- CuHfP2 in P4/nmm: HSE06 density of states within about 0.2 eV of the Fermi level 0.255 states/eV per atom
- Hf2Ir in I4/mmm, (001) surface, 10.4 Å film: PBEsol density of states within about 0.2 eV of the Fermi level 0.841 states/eV per atom
- IrHf2Si2 in P4/mbm, No. 127: PBEsol density of states within about 0.2 eV of the Fermi level 0.404 states/eV per atom, shear modulus (Hill average) 117.3 GPa, Young's modulus (Hill average) 294.1 GPa, elastic constant C11 363.8 GPa, elastic constant C12 143.1 GPa, elastic constant C13 128.6 GPa
- CuAu4 in I4/mmm, No. 139: r²SCAN+D4 density of states within about 0.2 eV of the Fermi level 0.261 states/eV per atom
- Cu2Pd6Ge(10-10) in P-62m, No. 189, 6.3 Å thick film: r2SCAN density of states within about 0.2 eV of the Fermi level 0.482 states/eV per atom
- TaRh2Ga in P4/mmm, (110) surface, 8.1 Å film: vdW-DF2 density of states within about 0.2 eV of the Fermi level 0.778 states/eV per atom
- Sr2RhGa in R3m: r²SCAN+D3(BJ) density of states within about 0.2 eV of the Fermi level 0.668 states/eV per atom
- Hf2Co2In in P4/mbm, (100) surface, 7.1 Å film: PBEsol density of states within about 0.2 eV of the Fermi level 0.798 states/eV per atom